Simulation summary

[r²SCAN] Pb7Cu8Ho8Ba (No. 42), without spin polarization: density = 10.40 g/cm³, states at Fermi level = 0.444 per eV per atom
[r²SCAN+rVV10] SnNiNdH (No. 62): density = 8.13 g/cm³, energy above competing phases = -30 meV/atom, states at Fermi level = 0.41 per eV per atom
[r²SCAN] (100) rock-salt thulium nitride surface: surface energy = 1.27 J/m²
[r²SCAN] WRu3Ba12O28 (No. 2) (remark: the magnetic order is undecided): largest atomic moment = 0.84 μB, magnetisation = 0.03 T, lead of parallel spins over the best other order = 0.0 meV per magnetic atom
[r²SCAN] (132) AlPt6Fe5 surface (No. 65): work function = 4.79 eV
[a hydrogen-like model (on r²SCAN+rVV10's band mass)] Sn5Se4 (No. 14), phosphorus interstitial (remark: a hydrogen-like estimate): defect's acceptor level, above the valence-band top = 0.00 eV, defect's deepest level, from the nearer band edge = 0.00 eV
[r²SCAN+rVV10] bismuth arsenide (BiAs) (No. 160): calculated band gap = 0.00 eV
[r²SCAN+rVV10] Cd2TeSe (No. 115): volume = 31.4 Å³ per atom
[r²SCAN] FeSrSbO5 (No. 15): density = 5.23 g/cm³, energy above competing phases = 16 meV/atom, cohesive energy = 5.02 eV/atom
[r²SCAN] platinum digermanide (PtGe2) (No. 64): shear modulus = 27 GPa, Young's modulus = 77 GPa
[r²SCAN] Y13Gd3O24 (No. 1): shear modulus = 65 GPa, Young's modulus = 169 GPa
[r²SCAN] (112) Zr5Mg2O12 surface (No. 2): ionization energy = 6.94 eV